Computed values

crystal & symmetry & system & method & long-wavelength refractive index (IPA + SOC) & static birefringence Δn (IPA, with SOC) \\
\hline
Li$_2$SrSnS$_4$ & I-42m & gap: HSE06, wavelength: 589, thickness: 500 & PBE with spin-orbit coupling, by independent particles and with the shift to HSE06's gap, at long wavelengths & 2.25 & 0.044 \\
alpha-lead fluoride & Pnma & gap: HSE06, wavelength: 589, thickness: 500 & PBE with spin-orbit coupling, by independent particles and with the shift to HSE06's gap, at long wavelengths & 1.94 & 0.019 \\
MgInGaTe$_4$ & I-4 & gap: HSE06, wavelength: 589, thickness: 500 & PBE with spin-orbit coupling, by independent particles and with the shift to HSE06's gap, at long wavelengths & 2.82 & 0.013 \\
Cs2UO4 & I4/mmm & gap: HSE06, wavelength: 589, thickness: 500 & PBE with spin-orbit coupling, by independent particles and with the shift to HSE06's gap, at long wavelengths & 1.94 & 0.012 \\
silver aluminum telluride & I-42d & gap: HSE06, wavelength: 589, thickness: 500 & PBE with spin-orbit coupling, by independent particles and with the shift to HSE06's gap, at long wavelengths & 2.80 & 0.030 \\